According to HISS, an As dangling bond (backed by three Ga) with added OH near the interface of HfO2 on GaAs(110) (1.1 Å into the GaAs from interface 2, the lower (110) face of GaAs against HfO2) (remark: one site in one model; the site was built around H, so may be tight; a lower structure may be missing; the passivant doesn't stay bonded at the defect; the defect moves or rebonds away from this site; its depth differs with its charge; not checked against measurements) has a passivation energy relative to molecular O₂ and H₂, E_F at GaAs mid-gap, negative when exothermic of -3.77 eV and a passivation ΔE (exothermic negative) for reaction with H₂O giving off 1/2 H₂, Fermi level at gap center of GaAs of -1.01 eV.